DFT results

Compound & Space group & Case & Functional & Result \\
\hline
AgReO$_3$ (silver rhenium oxide) & #216 & - & r²SCAN & average volume per atom 13.6 Å³/atom \\
LiO$_{21}$SV$_5$Zn$_5$ & #1 & spin-unpolarized & r²SCANh & calculated E$_g$ 3.74 eV \\
Ta2C & P63mc & temperature: 1600 & PET-MAD corrected by r²SCAN, by classical dynamics & linear thermal expansivity α averaged over 300–1600 K in molecular dynamics with a DFT-corrected ML force field 6.1 ×10⁻⁶ K⁻¹ \\
B$_2$O$_6$PdZn & #148 & - & r²SCAN+rVV10 & average volume per atom 9.1 Å³/atom \\
Ta$_2$Co$_2$GaSb (tantalum cobalt gallium antimonide) & #26 & - & r²SCAN+rVV10 & shear modulus 64 GPa; modulus of elasticity in tension 170 GPa \\
Cs$_2$HgInKS$_3$Te (10-1) surface & #14 & - & r²SCAN & surface energy σ 0.14 J/m^2 \\
Cu$_6$GeS$_9$Si$_2$ & #9 & - & r²SCAN & density 4.16 g/cm3; formation energy with respect to competing phases 16 meV atom⁻¹; cohesive energy E$_c$ 4.00 eV/atom \\
CrSi (chromium silicide) & #129 & - & r²SCAN & bulk modulus K 229 GPa \\